Calculated properties

| compound | case | functional | remark | energy relative to AbBcA BaCcB stacking [meV per unit cell] |
|---|---|---|---|---|
| bilayer of α-In2Se3-type Al2Se3 (fourfold side up) on α-In2Se3-type Al2Se3 (fourfold side down) in AbBcA AcBbA stacking | stacking sequence read from the bottom up, capital letters denote anions | HSE06-D3(BJ) on r2SCAN+rVV10 geometries | not checked against measurements; sensitive to the layer spacing, which this method didn't relax | 109.19 |